Computed values

Crystal	Space group	Case	Functional	Result
Ca2Ge7O16	P-4b2	N_O center, 8i Wyckoff site with reduced coordinates (0.07, 0.86, 0.34)	r²SCAN with HSE06 band edges	emission width at 300 K (hole capture at charge -1) 0.71 eV
orthorhombic Bi2Se3	Pnma	As on Se's site, site 4c at 0.37 0.25 0.55	r²SCAN+rVV10 with HSE06 band edges	emission width at 300 K (electron capture at charge 0) 0.36 eV